First-principles data

Task: estimate the r2SCAN+rVV10 result for Ti4SnGe6TcF32 [Cm] (remark: the magnetic order is undecided).
Answer: maximum magnetic moment on an individual atom 3.43 μB, magnetisation μ0M 0.09 T and ferromagnetic stabilization energy relative to the lowest competing magnetic order 0.0 meV per magnetic atom